First-principles data

We ran r2SCAN+DMFT at 600 K with a fixed double counting, paramagnetic on Nb8Fe7IrSb8 (F-43m) (double counting: fixed, bands: r2scan, kelvin: 600) and found that its band gap of the paramagnetic state from DMFT is 0.0 eV, its DMFT mass enhancement is 1.11 and its largest dynamically screened local magnetic moment along a single axis in the paramagnetic phase (DMFT) is 0.09 μB.

We ran r2SCAN, Reuss's bound at 300 K on tetragonal CsN3 and found that its BR (300 K, r2SCAN) is 14.3 GPa. In the lab, it shows a bulk modulus of 18 GPa.

We ran r2SCAN+rVV10 on GaFeCu2Te4 (No. 115) and found that its formation energy is -0.18 eV/atom.

When VPdSe4 (No. 194) is calculated with DFT (r2SCAN) (remark: the magnetic order is undecided), the magnetic moment per atom is 0.00 Bohr magnetons per atom.

When IrRuO3 (No. 6) is calculated with DFT (r2SCAN), the maximum local magnetic moment is 0.57 μB and the magnetic polarization J is 0.00 T.

When W2TiO7 (No. 15) is calculated with HSE06+D3, the formation energy is -2.25 eV/atom.

When Sc4CoPd3Sb4 (P-43m) is calculated with DFT (r2SCAN), the compression modulus is 107 GPa.

When PdCsF4(1 1 1) (No. 15) is calculated with DFT (r2SCAN) (remark: may be polar), the γ_surf is 0.32 J/m^2.

We ran r2SCAN+U on CoCrZrO5 (P21/c) (remark: the magnetic order is undecided) and found that its magnetic polarization J is 0.43 T and its min(E_non-FM) − EFM is 0.0 meV per magnetic atom.

When AlFeCu2O5 (No. 13) is calculated with r2SCAN+U, the volumetric mass density is 5.19 g/cm³ and the formation energy with respect to competing phases is 45 meV atom⁻¹.

When the (100) surface of RhBi2 (P21/c) (another cut) is calculated with r2SCAN+rVV10, the γ_surf is 1.04 J/m^2.

We ran r2SCAN+rVV10 on SnTiSc2O6 (No. 147) and found that its volumetric mass density is 4.28 g/cm³, its formation energy with respect to competing phases is 30 meV atom⁻¹ and its cohesive energy (E_coh) is 6.62 eV/atom.

We ran r2SCAN+rVV10 on YCaNTe (No. 160) and found that its volume is 21.5 Å³ per atom.

We ran hybrid DFT (HSE06) on Mn4OF6 (No. 137) and found that its formation energy is -2.71 eV/atom.

When Bi3RhMn (No. 65) is calculated with r2SCAN+rVV10, the rigidity modulus is 13 GPa and the elastic modulus is 35 GPa.

We ran DFT (r2SCAN) on PtYB (No. 61) and found that its volumetric mass density is 9.17 g/cm³, its cohesive energy (E_coh) is 6.15 eV/atom and its DOS(EF) is 0.284 per eV per atom.